Calculated properties

[r²SCAN+rVV10 with HSE06 band edges] Pbam Pb3O4(110) on P63/mmc BN(0001): valence-band offset (Pb₃O₄ minus BN) = 1.32 eV, conduction-band offset (Pb₃O₄ minus BN) = -2.45 eV
[r²SCAN+rVV10 with HSE06 band edges] BaGeF₆ (112̄0) covered by MgI₂ (0001): valence-band offset (MgI₂ minus BaGeF₆) = 3.92 eV, conduction-band offset (MgI₂ minus BaGeF₆) = -0.50 eV
[r²SCAN+rVV10 with HSE06 band edges] KMgH₃ (110) covered by NbBO₄ (100): valence-band offset (NbBO₄ minus KMgH₃) = -1.81 eV, conduction-band offset (NbBO₄ minus KMgH₃) = -1.13 eV
[r²SCAN+rVV10 with HSE06 band edges] Au₂O₃ (110) covered by BaWO₄ (001): valence-band offset (BaWO₄ minus Au₂O₃) = -1.41 eV, conduction-band offset (BaWO₄ minus Au₂O₃) = 2.30 eV